DFT results

r2SCAN run on AlN (space group P6₃mc, hexagonal), ordered Bi-for-N substitution (1 per 8 N sites), wurtzite, charge-neutral Al₈N₇Bi supercell, space group P3m1, uniaxial tension along [0001], other stress components relaxed (remark: on a k-mesh that may miss the band edges) finished: calculated band gap (from the highest filled to the lowest empty level, so zero if the guest adds carriers, at 0% tensile strain) = 0.93 eV, calculated band gap (from the highest filled to the lowest empty level, so zero if the guest adds carriers, at 1% tensile strain) = 0.86 eV, calculated band gap (from the highest filled to the lowest empty level, so zero if the guest adds carriers, at 2.5% tensile strain) = 0.74 eV, calculated band gap (from the highest filled to the lowest empty level, so zero if the guest adds carriers, at 5% tensile strain) = 0.54 eV, calculated band gap (from the highest filled to the lowest empty level, so zero if the guest adds carriers, at 7.5% tensile strain) = 0.33 eV, calculated band gap (from the highest filled to the lowest empty level, so zero if the guest adds carriers, at 8.8% tensile strain) = 0.23 eV
HSE06 on r2SCAN geometries run on Si (space group P6₃/mmc, hexagonal), hexagonal-diamond structure, in tension along [0001], other stresses relaxed (remark: on a coarse k-mesh that may miss the band edges) finished: band gap (at r2SCAN's highest stress) = 0.00 eV
r2SCAN run on InP (space group F-43m), ordered alloy with Si on 1 of 8 P sites, neutral In8P7Si cell of symmetry F-43m, in shear on (111) along [11-2], other stresses relaxed (remark: on a k-mesh that may miss the band edges) finished: calculated band gap (from the highest filled to the lowest empty level, so zero if the guest adds carriers, at 17.5% shear strain) = 0.00 eV, calculated band gap (from the highest filled to the lowest empty level, so zero if the guest adds carriers, at 21% shear strain) = 0.00 eV, calculated band gap (from the highest filled to the lowest empty level, so zero if the guest adds carriers, at 24.5% shear strain) = 0.00 eV, calculated band gap (from the highest filled to the lowest empty level, so zero if the guest adds carriers, at 28% shear strain) = 0.00 eV, calculated band gap (from the highest filled to the lowest empty level, so zero if the guest adds carriers, at 31.5% shear strain) = 0.00 eV, calculated band gap (from the highest filled to the lowest empty level, so zero if the guest adds carriers, at 35% shear strain) = 0.00 eV